Computed values

When a (010)-cut slab of NbW (about 11 Å thick ({100} on the underlying cubic axes)) is calculated with GGA-PBEsol, the density of electronic states g(E) within roughly 0.2 eV on either side of the Fermi level is 0.986 states/eV per atom.